According to PBE0-D3(BJ), the gas-phase reaction RuCpI(CO)2 → RuCp(CO)2 + I (remark: not checked against measurements) has a bond dissociation enthalpy at 298 K of 237.8 kJ/mol and an entropy of reaction at 298 K and 1 bar of 139 J/(mol K).

At the r²SCAN-D4//PBE0-D3(BJ) level, the gas-phase reaction YCp2(iBu) → YCp2 + iBu (remark: not checked against measurements) shows a bond dissociation enthalpy at 298 K of 267.8 kJ/mol.

At the ωB97M(2)//PBE0-D3(BJ) level, the gas-phase reaction BHBr2 → BBr2 + H (remark: not checked against measurements) shows a bond dissociation enthalpy at 298 K of 435.6 kJ/mol.

According to CCSD(T)//PBE0-D3(BJ), the gas-phase reaction MgCl(hmds) → MgCl + hmds (hmds: bis(trimethylsilyl)amido) (remark: not checked against measurements) has a bond dissociation enthalpy at 298 K of 406.5 kJ/mol.

According to CCSD(T)//PBE0-D3(BJ), the gas-phase reaction Si(OH)(OMe)3 → Si(OMe)3 + OH (remark: not checked against measurements) has a bond dissociation enthalpy at 298 K of 577.2 kJ/mol.

At the r²SCAN-D4//PBE0-D3(BJ) level, the gas-phase reaction SbH2 → SbH + H shows a bond dissociation enthalpy at 298 K of 257.3 kJ/mol.

At the PBE0-D3(BJ) level, the gas-phase reaction MoF5(NEtMe) → MoF5 + NEtMe (remark: not checked against measurements) shows a bond dissociation enthalpy at 298 K of 191.7 kJ/mol and an entropy of reaction at 298 K and 1 bar of 196 J/(mol K).

At the PBE0-D3(BJ) level, the gas-phase reaction Se(OiPr)2 → Se(OiPr) + OiPr (remark: not checked against measurements) shows a bond dissociation enthalpy at 298 K of 234.3 kJ/mol and an entropy of reaction at 298 K and 1 bar of 201 J/(mol K).

At the PBE0-D3(BJ) level, the gas-phase reaction LaCp3(AsH3) → LaCp3 + AsH3 (remark: not checked against measurements) shows a bond dissociation enthalpy at 298 K of 43.1 kJ/mol and an entropy of reaction at 298 K and 1 bar of 140 J/(mol K).

At the ωB97M-V//PBE0-D3(BJ) level, the gas-phase reaction Zr(NMe2)3(StBu) → Zr(NMe2)3 + StBu (remark: not checked against measurements) shows a bond dissociation enthalpy at 298 K of 381.9 kJ/mol, a G(products) − G(reactants) at 298 K and 1 bar of 327 kJ/mol, a G(products) − G(reactants) at 500 K and 1 bar of 287 kJ/mol and a G(products) − G(reactants) at 700 K and 1 bar of 247 kJ/mol.

At the CCSD(T)//PBE0-D3(BJ) level, the gas-phase reaction AlHI2 → AlI2 + H (remark: not checked against measurements) shows a bond dissociation enthalpy at 298 K of 336.8 kJ/mol.

At the ωB97M-V//PBE0-D3(BJ) level, the gas-phase reaction BH2(SiH3) → BH2 + SiH3 (remark: not checked against measurements) shows a bond dissociation enthalpy at 298 K of 366.3 kJ/mol, a G(products) − G(reactants) at 298 K and 1 bar of 325 kJ/mol, a G(products) − G(reactants) at 500 K and 1 bar of 296 kJ/mol and a G(products) − G(reactants) at 700 K and 1 bar of 267 kJ/mol.

At the PBE0-D3(BJ) level, the gas-phase reaction Zr(NHMe)(OMe)3 → Zr(OMe)3 + NHMe (remark: not checked against measurements) shows a bond dissociation enthalpy at 298 K of 360.7 kJ/mol and an entropy of reaction at 298 K and 1 bar of 176 J/(mol K).

According to ωB97M(2)//PBE0-D3(BJ), the gas-phase reaction Ta(OH)4 → Ta(OH)3 + OH (remark: not checked against measurements) has a bond dissociation enthalpy at 298 K of 427.8 kJ/mol.

At the ωB97M(2)//PBE0-D3(BJ) level, the gas-phase reaction PdBr2 → PdBr + Br (remark: not checked against measurements; a ground state's spin is unsure) shows a bond dissociation enthalpy at 298 K of 183.7 kJ/mol.

According to PBE0-D3(BJ), the gas-phase reaction Al(NH2)3 → Al(NH2)2 + NH2 (remark: not checked against measurements; a structure keeps a stray imaginary mode) has a bond dissociation enthalpy at 298 K of 428.0 kJ/mol and an entropy of reaction at 298 K and 1 bar of 163 J/(mol K).